DFT results

Within Boltzmann equation in r2SCAN, CaPb4Er4S11 (C2/m) (temperature: 300) is found to have an orientation-averaged phonon thermal conductivity at 300 K from r²SCAN Boltzmann transport calculations of 1.14 W/(m K), a worst-direction phonon thermal conductivity k<sub>ph</sub> at 300 K (Boltzmann transport, r2SCAN) of 0.73 W/(m K), a r2SCAN Boltzmann-transport lattice thermal conductivity anisotropy (highest/lowest direction) at 300 K of 2.58, an average relative linewidth ⟨Γ/ω⟩ at 300 K from the r2SCAN phonon Boltzmann equation of 3.0 % and a relative coherence contribution to the lattice thermal conductivity at 300 K (BTE, r2SCAN) of 17 %.

GaO<sub>3</sub>Rh (P6<sub>3</sub>/mmc) (temperature: 300, grain: 20) was studied in Boltzmann equation in r2SCAN, where its orientation-averaged phonon thermal conductivity at 300 K from r²SCAN Boltzmann transport calculations equals 65.11 W/(m K) and its lattice contribution to the thermal conductivity κ<sub>lat</sub> (300 K, 20 nm grains, r2SCAN) equals 13.7 W/(m K).

ILuS (Pmmn) (temperature: 300) was studied in Boltzmann equation in r2SCAN+rVV10, where its orientation-averaged phonon thermal conductivity at 300 K from r²SCAN Boltzmann transport calculations equals 3.09 W/(m K), its worst-direction phonon thermal conductivity k<sub>ph</sub> at 300 K (Boltzmann transport, r2SCAN) equals 0.57 W/(m K), its ratio of the largest to the smallest principal lattice thermal conductivity at 300 K in r2SCAN with van der Waals interactions equals 8.8, its mean fractional phonon linewidth ⟨Γ/ω⟩ at T = 300 K from vdW-corrected r²SCAN equals 1.4 % and its relative coherence contribution to the lattice thermal conductivity at 300 K (BTE, r2SCAN) equals 2 %.

Within Boltzmann equation in r2SCAN, FInNa<sub>2</sub>O<sub>2</sub> (Pmmn) is found to have an orientation-averaged phonon thermal conductivity at 300 K from r²SCAN Boltzmann transport calculations of 8.18 W/(m K).

Within Boltzmann equation in r2SCAN+rVV10, PbSc<sub>2</sub>Se<sub>4</sub> (Pnma) (temperature: 300) is found to have an orientation-averaged phonon thermal conductivity at 300 K from r²SCAN Boltzmann transport calculations of 0.79 W/(m K), a worst-direction phonon thermal conductivity k<sub>ph</sub> at 300 K (Boltzmann transport, r2SCAN) of 0.56 W/(m K), a r2SCAN Boltzmann-transport lattice thermal conductivity anisotropy (highest/lowest direction) at 300 K of 2.24, a mean fractional phonon linewidth ⟨Γ/ω⟩ at T = 300 K from vdW-corrected r²SCAN of 5.2 % and a relative coherence contribution to the lattice thermal conductivity at 300 K (dispersion-corrected r2SCAN) of 33 %.

AuKO<sub>2</sub> (Cmcm) (temperature: 300) was studied in Boltzmann equation in r2SCAN, where its orientation-averaged phonon thermal conductivity at 300 K from r²SCAN Boltzmann transport calculations equals 5.52 W/(m K).

Sr3Al2As4 (C2/c) (temperature: 300, grain: 50) was studied in Boltzmann equation in r2SCAN+rVV10, where its orientation-averaged phonon thermal conductivity at 300 K from r²SCAN Boltzmann transport calculations equals 1.99 W/(m K), its worst-direction phonon thermal conductivity k<sub>ph</sub> at 300 K (Boltzmann transport, r2SCAN) equals 1.59 W/(m K), its r2SCAN Boltzmann-transport lattice thermal conductivity anisotropy (highest/lowest direction) at 300 K equals 1.38, its average relative linewidth ⟨Γ/ω⟩ at 300 K from the r2SCAN phonon Boltzmann equation equals 1.3 %, its relative coherence contribution to the lattice thermal conductivity at 300 K (BTE, r2SCAN) equals 9 % and its vdW-corrected r2SCAN lattice thermal conductivity κ<sub>lat</sub> with 50 nm grains at 300 K equals 1.2 W/(m K).

Within Boltzmann equation in r2SCAN, CaF<sub>6</sub>NaY (P3) (temperature: 300) is found to have an orientation-averaged phonon thermal conductivity at 300 K from r²SCAN Boltzmann transport calculations of 3.51 W/(m K).

CaO<sub>4</sub>Rh<sub>2</sub> (P2/m) (temperature: 300, grain: 20) was studied in Boltzmann equation in r2SCAN, where its orientation-averaged phonon thermal conductivity at 300 K from r²SCAN Boltzmann transport calculations equals 25.54 W/(m K), its worst-direction phonon thermal conductivity k<sub>ph</sub> at 300 K (Boltzmann transport, r2SCAN) equals 7.35 W/(m K), its r2SCAN Boltzmann-transport lattice thermal conductivity anisotropy (highest/lowest direction) at 300 K equals 5.79, its average relative linewidth ⟨Γ/ω⟩ at 300 K from the r2SCAN phonon Boltzmann equation equals 0.7 %, its relative coherence contribution to the lattice thermal conductivity at 300 K (BTE, r2SCAN) equals 1 % and its lattice contribution to the thermal conductivity κ<sub>lat</sub> (300 K, 20 nm grains, r2SCAN) equals 8.7 W/(m K).

Pd<sub>3</sub>Rb<sub>2</sub>Te<sub>4</sub> (Fddd) (temperature: 300) was studied in Boltzmann equation in r2SCAN, where its orientation-averaged phonon thermal conductivity at 300 K from r²SCAN Boltzmann transport calculations equals 0.50 W/(m K).

CoO<sub>3</sub>Y (Pnma) (temperature: 300) was studied in Boltzmann equation in r2SCAN, where its orientation-averaged phonon thermal conductivity at 300 K from r²SCAN Boltzmann transport calculations equals 10.34 W/(m K), its r2SCAN phonon thermal conductivity κ<sub>ph</sub> in the direction of poorest heat conduction at 300 K equals 10.31 W/(m K), its κ<sub>L</sub>,max/κ<sub>L</sub>,min (r2SCAN, 300 K) equals 1.0, its mean relative phonon linewidth at 300 K (r2SCAN) equals 1.2 % and its relative coherence contribution to the lattice thermal conductivity at 300 K (BTE, r2SCAN) equals 4 %.

BiK (P2<sub>1</sub>2<sub>1</sub>2<sub>1</sub>) (temperature: 300) was studied in Boltzmann equation in r2SCAN+rVV10, where its orientation-averaged phonon thermal conductivity at 300 K from r²SCAN Boltzmann transport calculations equals 0.34 W/(m K), its worst-direction phonon thermal conductivity k<sub>ph</sub> at 300 K (Boltzmann transport, r2SCAN) equals 0.20 W/(m K) and its r2SCAN Boltzmann-transport lattice thermal conductivity anisotropy (highest/lowest direction) at 300 K equals 2.61.

LiLaOI2 (P4/nmm) (temperature: 300) was studied in Boltzmann equation in r2SCAN+D4, where its orientation-averaged phonon thermal conductivity at 300 K from r²SCAN Boltzmann transport calculations equals 2.36 W/(m K).

Within Boltzmann equation in r2SCAN+rVV10, K<sub>2</sub>Te<sub>2</sub>Zn (Ibam) is found to have an orientation-averaged phonon thermal conductivity at 300 K from r²SCAN Boltzmann transport calculations of 1.11 W/(m K), a worst-direction phonon thermal conductivity k<sub>ph</sub> at 300 K (Boltzmann transport, r2SCAN) of 0.76 W/(m K), a relative coherence contribution to the lattice thermal conductivity at 300 K (dispersion-corrected r2SCAN) of 8 %, a mean fractional phonon linewidth ⟨Γ/ω⟩ at T = 300 K from vdW-corrected r²SCAN of 3.2 % and a r2SCAN Boltzmann-transport lattice thermal conductivity anisotropy (highest/lowest direction) at 300 K of 2.14.